{"formula": "epsilon-Ag2V4O11", "sg": "C2/m", "case": "neutral O vacancy", "xc": "r2SCAN+rVV10", "remark": "unsure", "change of the net moment by a vacancy [μB]": 0.00}
{"formula": "In2Mg7", "sg": "C2/m", "case": "(11-3) surface, slab: large", "xc": "the study of adsorption in BEEF-vdW (on RPBE's structures)", "spread of the adsorption energy of Cl over BEEF-vdW's ensemble [eV]": 0.28, "spread of the adsorption energy of OH over BEEF-vdW's ensemble [eV]": 0.38, "spread of the adsorption energy of Cl less that of OH over BEEF-vdW's ensemble [eV]": 0.14}
{"formula": "Cu2KS4V", "sg": "Ama2", "xc": "r2SCAN", "density-of-states mass of the electrons [mₑ]": 5.57, "density-of-states mass of the holes [mₑ]": 2.44, "electrons' least distance to the next band, among the states near their edge [eV]": 0.00, "electron mass in the lightest direction [mₑ]": 2.59, "electron mass in the heaviest direction [mₑ]": 11.51, "distance from the electrons' edge to the other spin's [eV]": 0.00}
{"formula": "O16RhSn7", "sg": "R-3", "xc": "r2SCANh", "formation energy [eV per atom]": -1.6}
{"formula": "Ga2N2Ti3V", "sg": "P3m1", "case": "(10-12) surface", "xc": "r2SCAN", "surface energy [J/m²]": 2.0}
{"formula": "alpha-germanium monosulfide", "xc": "optB86b-vdW", "formation energy [eV per atom]": -0.3, "experiment": "formation enthalpy -69 kJ/mol, or -0.358 eV/atom (298 K)"}
{"formula": "Ni2OTi4", "sg": "Fd-3m", "case": "(311) surface", "xc": "r2SCAN", "surface energy [J/m²]": 2.4}
{"formula": "AuTa8", "sg": "I4/mmm", "xc": "r2SCAN", "volume [Å³ per atom]": 18}
{"formula": "Hg2CdSe2S", "sg": "P3m1", "xc": "derived from HSE06, and from the study of doping limits (r2SCAN+rVV10, against HSE06's band edges)", "span between the two doping limits [eV]": 1.24}
{"formula": "Co7MnO48Sr16Te8", "sg": "P-1", "xc": "r2SCAN+U", "remark": "the magnetic order is undecided", "largest atomic moment [μB]": 4.17, "magnetisation [T]": 0.02, "lead of parallel spins over the best other order [meV per magnetic atom]": -16}
{"formula": "Ti4NiBi2", "sg": "I4/mcm", "case": "no spin", "xc": "r2SCAN", "formation energy [eV per atom]": -0.3}
{"formula": "HfO6RhSr2", "sg": "P21/c", "xc": "r2SCAN", "largest atomic moment [μB]": 0.50, "magnetisation [T]": 0.09, "size of the spin polarisation at Fermi level [%]": 100, "lead of parallel spins over the best other order [meV per magnetic atom]": 23}
{"formula": "Fe4Ni5Zn", "sg": "Pmmm", "xc": "r2SCAN", "remark": "55% if the elements aren't told apart", "share of the equilibrium shape on its main form of face [%]": 35}
{"formula": "Dy2GePd", "sg": "P21/m", "case": "(012) surface", "xc": "r2SCAN", "surface energy [J/m²]": 1.1}
{"formula": "C15 CaNi2", "xc": "OFR2", "formation energy [eV per atom]": -0.2}
{"formula": "Ho5In4Zn", "sg": "P4/mmm", "case": "(103) surface", "xc": "r2SCAN", "surface energy [J/m²]": 1.1}